DFT results

Crystal, Case, Functional, Remark, Shortest bond from adsorbate N to surface Hf [Å], Largest change in N-N bond length on adsorption [Å]
"N2 adsorbed on aminated monoclinic HfO2(001), with 3.8 bridging NH2 and 3.8 bridging OH per nm²", "adsorbed as the whole molecule, 0.95 per square nanometre", r2SCAN+rVV10, "the surface is metastable, as it has a lower form", 2.71, 0.001